Calculated properties

Crystal  Symmetry  Case  Theory  Result
CrCu2Pd  P4/mmm  -  r2SCAN  calculated density 8.938 g cm⁻³; average nearest-neighbour interatomic distance 2.656 angstrom; unit-cell edge length a 3.760 angstrom; cell length c 3.752 angstrom; mean bond length between the Cu site and its 12 nearest neighbours 2.657 angstrom
Y3Ru2In  P4/mmm  ε_biax = -2% in the (110) plane  WC  D(E) averaged from about 0.2 eV below to about 0.2 eV above EF 0.541 states/eV per atom